Calculated properties

[WC] Ba2SrAu6 (P6/mmm, No. 191), (10-10) face, 14.3 Å film: work function = 2.95 eV
[PBEsol] Y2InP (R-3m, No. 166), neutral Y_In, 28-atom cell, from the pure elements: defect formation enthalpy ΔHf = 1.72 eV
[LDA] Hf2NiAsP (P6_3/mmc, No. 194), (10-10) face, 6.5 Å film: work function = 3.95 eV
[PET-OMat-S+D3(BJ) (machine-learned potential)] ordered Hf0.75Ti0.25Se2 (P-3m1, No. 164), P_Se (site 3 of 4), 1 in 24: substitution energy E_sub = 1.52 eV